Simulation summary

At the PET-OMAD-S (machine-learned potential) level, Ba4Si5Ge3 (R3) shows a shear sound speed (polycrystalline) of 2.468 km/s and a Debye temperature derived from elastic moduli of 276.4 K.

According to EAM (force field), Ni6PtPdCo2Fe6 (Fmm2, no. 42) has a shear sound speed (polycrystalline) of 2.260 km/s and a Debye temperature derived from elastic moduli of 334.3 K.

At the MACE-MPA-0 (machine-learned potential) level, Ba4Cu3AuAs4 (barium copper gold arsenide) (Imm2, no. 44) shows a shear sound speed (polycrystalline) of 2.219 km/s and a Debye temperature derived from elastic moduli of 246.0 K.

According to EAM (force field), CoPt3Cu5 (Fmm2) has a shear sound speed (polycrystalline) of 1.840 km/s and a Debye temperature derived from elastic moduli of 268.5 K.

According to MACE-MPA-0 (machine-learned potential), ordered BaSn0.75Ge2.25 (Cm, no. 8) has a shear sound speed (polycrystalline) of 1.773 km/s and a Debye temperature derived from elastic moduli of 196.4 K.

According to DFT (PBEsol), In4AgCuAs2Te4 (C222, no. 21) (remark: doubtful: it relaxed to a cell whose proportions differ from the given one's by over 8%) has a shear sound speed (polycrystalline) of 1.810 km/s and a Debye temperature derived from elastic moduli of 193.9 K.

At the PET-OMat-S (machine-learned potential) level, FeTiZr3Hf2Se2 (Cm, no. 8) shows a shear sound speed (polycrystalline) of 2.566 km/s and a Debye temperature derived from elastic moduli of 320.7 K.

According to MACE-MPA-0 (machine-learned potential), CoRuAg3Cu3 intermetallic (P2/m, no. 10) has a shear sound speed (polycrystalline) of 2.161 km/s and a Debye temperature derived from elastic moduli of 296.2 K.

At the MACE-MPA-0 (machine-learned potential) level, Hf4Ta3NbN4 (I4mm) shows a shear sound speed (polycrystalline) of 2.811 km/s and a Debye temperature derived from elastic moduli of 389.3 K.

At the DFT (PBEsol) level, ordered Cd0.8Zn0.2Te (Cm, no. 8) shows a shear sound speed (polycrystalline) of 1.635 km/s and a Debye temperature derived from elastic moduli of 170.7 K.

At the DFT (PBEsol) level, ZnCd3S3Se (Cm, no. 8) shows a shear sound speed (polycrystalline) of 1.965 km/s and a Debye temperature derived from elastic moduli of 228.1 K.

According to PET-OMat-S (machine-learned potential), Ta4V4GaGe3 (tantalum vanadium gallium germanide) (P2/m, no. 10) has a shear sound speed (polycrystalline) of 2.747 km/s and a Debye temperature derived from elastic moduli of 367.9 K.